AlIn3O6 in R-3, ordered R3 structure with 12% unlike-atom pairs
functional: PBE
remark: doubtful: it includes the strain energy of another functional's geometry
E_rel (reference: R3 ordering, 50% unlike pairs): 26.02 meV atom⁻¹